When the reaction MoCl5 → MoCl4* + Cl* at a full inhibitor layer of (dimethylamino)trimethylsilane (bound by SiMe3(NMe2) → SiC3H9* + C2H6N*; 0.7 per nm²) on a-SiO2 in the dried state (surface concentration of free OH: 1.4/nm²) with Si sites that are strained and exposed (1.45 nm² cell, gas at 10 Pa) is calculated with transition-state theory on HSE06-D3(BJ)//r2SCAN+rVV10 (remark: not checked against measurements; one patch of a glass that a learned potential made; the product can fall back, so it assumes a further step that takes 1 s; the slab has a lower form; with estimated vibrations), the lg(r_net / s⁻¹) per site, competing pathways excluded, T = 250 °C is -2.5, the lg(r_net / s⁻¹) per site, competing pathways excluded, T = 400 °C is -2.9 and the lg(r_net / s⁻¹) per site, competing pathways excluded, T = 550 °C is -4.7. We ran transition-state theory on rev-vdW-DF2//r2SCAN+rVV10 on the reaction Mo(NtBu)2(NMe2)* + H2 → MoH(NtBu)2* + HNMe2 on O-bound bis(tert-butylimido)(dimethylamido)molybdenum fragment from the reaction of Mo(NtBu)2(NMe2)2 with surface O-H (byproduct HNMe2) on amorphous Al2O3 having 7.2 OH per nm² (2.22 nm² cell, gas at 10 Pa) (remark: not checked against measurements; one patch of a glass that a learned potential made; the precursor's own reaction is doubtful; the slab has a lower form) and found that its lg(r_net / s⁻¹) per site, competing pathways excluded, T = 150 °C is -12.8, its lg(r_net / s⁻¹) per site, competing pathways excluded, T = 250 °C is -9.9, its lg(r_net / s⁻¹) per site, competing pathways excluded, T = 350 °C is -7.9 and its lg(r_net / s⁻¹) per site, competing pathways excluded, T = 450 °C is -6.5. We ran transition-state theory on optB88-vdW//r2SCAN+rVV10 on the reaction O-H* + MoO2Br2 → O-MoOBr2(OH)* on amorphous HfO2 surface bearing 6.7 OH groups per nm² (1.19 nm² cell, gas at 10 Pa) (remark: r2SCAN+rVV10 missed its lab check on sticking probabilities; one patch of a glass that a learned potential made; the product can fall back, so it assumes a further step that takes 1 s) and found that its lg(r_net / s⁻¹) per site, competing pathways excluded, T = 150 °C is -3.3, its lg(r_net / s⁻¹) per site, competing pathways excluded, T = 250 °C is -2.6, its lg(r_net / s⁻¹) per site, competing pathways excluded, T = 350 °C is -3.0 and its lg(r_net / s⁻¹) per site, competing pathways excluded, T = 450 °C is -4.4. When the reaction C5HF6O2* + H2O → Hhfac + OH* at a full inhibitor layer of hexafluoroacetylacetone (enol) (bound by Hhfac + NH2* → C5HO2F6* + NH3; 1.7 per nm²) on a-Si3N4 with an areal density of 4.3 per nm² for NH2 and 4.3 per nm² for NH (1.16 nm² cell, gas at 10 Pa) is calculated with transition-state theory on r2SCAN+rVV10 (remark: this method missed its lab check on layers' densities and losses; its edge-sharing tetrahedra may be unusually reactive; one patch of a glass that a learned potential made; the slab has a lower form), the lg(r_net / s⁻¹) per site, competing pathways excluded, T = 150 °C is -9.9, the lg(r_net / s⁻¹) per site, competing pathways excluded, T = 250 °C is -8.1, the lg(r_net / s⁻¹) per site, competing pathways excluded, T = 350 °C is -6.8 and the lg(r_net / s⁻¹) per site, competing pathways excluded, T = 450 °C is -5.8. We ran transition-state theory on rev-vdW-DF2//r2SCAN+rVV10 on the reaction Ru(EtCp)2 → C14H17Ru* + H* (by C-H scission, on the surface's metal atoms; Ru(EtCp)2 = bis(ethylcyclopentadienyl)ruthenium) at a full inhibitor layer of bis(dimethylamino)dimethylsilane (bound by SiMe2(NMe2)2 → SiC4H12N* + C2H6N*; 1.1 per nm²) on bare TiN(100) surface (1.78 nm² cell, gas at 10 Pa) (remark: not checked against measurements; assumes that the H is carried off; from a constrained structure, not a true saddle; other bonds change too; with estimated vibrations) and found that its lg(r_net / s⁻¹) per site, competing pathways excluded, T = 150 °C is -12.4, its lg(r_net / s⁻¹) per site, competing pathways excluded, T = 250 °C is -10.2 and its lg(r_net / s⁻¹) per site, competing pathways excluded, T = 350 °C is -8.7. We ran transition-state theory on rev-vdW-DF2//r2SCAN+rVV10 on the reaction [C4H9S]* + Ti(NMe2)4 → NMe2* + [C4H9S]Ti(NMe2)3 (Ti(NMe2)4 = tetrakis(dimethylamido)titanium) at a full inhibitor layer of butanethiol (bound by BuSH → C4H9S* + ½ H2; 5.7 per nm²) on bare (0001) face of ruthenium (1.57 nm² cell, gas at 10 Pa) (remark: not checked against measurements; a structure isn't fully relaxed; a surface atom is drawn up, over an unknown barrier; an inhibitor lifts off the surface, over an unknown barrier; from a constrained structure, not a true saddle; its electronic state is in doubt; the final products' energy is unknown; with estimated vibrations) and found that its lg(r_net / s⁻¹) per site, competing pathways excluded, T = 150 °C is -84.4, its lg(r_net / s⁻¹) per site, competing pathways excluded, T = 250 °C is -69.6 and its lg(r_net / s⁻¹) per site, competing pathways excluded, T = 350 °C is -59.5. We ran transition-state theory on r2SCAN+rVV10 on the reaction HfCp(NMe2)3 → C11H22HfN3* + H* (by C-H scission; HfCp(NMe2)3 = (cyclopentadienyl)tris(dimethylamido)hafnium) at a full inhibitor layer of iodoethane (bound by EtI → C2H4* + I* + ½ H2; 2.7 per nm²) on bare (110) face of tungsten (1.48 nm² cell, gas at 10 Pa) (remark: not checked against measurements; a product has no bond to the surface, and might desorb; an unconfirmed saddle; assumes that the H is carried off; the inhibitors move aside, over an unknown barrier; with estimated vibrations) and found that its lg(r_net / s⁻¹) per site, competing pathways excluded, T = 150 °C is -6.6, its lg(r_net / s⁻¹) per site, competing pathways excluded, T = 250 °C is -6.7 and its lg(r_net / s⁻¹) per site, competing pathways excluded, T = 350 °C is -6.8. When the reaction HfCl4 → HfCl3* + Cl* on bare (100) face of copper (1.01 nm² cell, gas at 10 Pa) is calculated with transition-state theory on r2SCAN+rVV10 (remark: this method missed its lab check on sticking probabilities; the product can fall back, so it assumes a further step that takes 1 s), the lg(r_net / s⁻¹) per site, competing pathways excluded, T = 150 °C is -2.1, the lg(r_net / s⁻¹) per site, competing pathways excluded, T = 250 °C is -1.5, the lg(r_net / s⁻¹) per site, competing pathways excluded, T = 350 °C is -1.4 and the lg(r_net / s⁻¹) per site, competing pathways excluded, T = 450 °C is -2.5. When the reaction HBpin → B(pin)* + H* (HBpin = pinacolborane) on bare Mo(110) (1.12 nm² cell, gas at 10 Pa) is calculated with transition-state theory on r2SCAN+rVV10 (remark: this method missed its lab check on sticking probabilities; assumes that the H is carried off), the lg(r_net / s⁻¹) per site, competing pathways excluded, T = 150 °C is 4.4, the lg(r_net / s⁻¹) per site, competing pathways excluded, T = 250 °C is 4.3, the lg(r_net / s⁻¹) per site, competing pathways excluded, T = 350 °C is 4.3 and the lg(r_net / s⁻¹) per site, competing pathways excluded, T = 450 °C is 4.2.